DFT results

Crystal, Functional, Result
*TiH(NH)F → *TiH(NH) + *F on the N/Ti-terminated TiN(100) facet, rev-vdW-DF2, stretched Ti-F bond length in the TS geometry (bond breaking) 3.06 Å; magnitude of the TS imaginary frequency with the slab atoms held fixed 42 cm-1; total net Bader charge of the adsorbed species in the TS geometry -0.57 e; ZPE correction to the forward barrier -0.02 eV
surface reaction TiF4* + AlCl3* → AlCl3F* + TiF3* on the Al-terminated γ-TiAl(110) surface, rev-vdW-DF2, stretched Ti-F bond length in the TS geometry (bond breaking) 2.91 Å; F-Al separation at the saddle point for the nascent bond 2.06 Å; magnitude of the TS imaginary frequency with the slab atoms held fixed 79 cm-1; total net Bader charge of the adsorbed species in the TS geometry -3.40 e; ZPE correction to the forward barrier -0.02 eV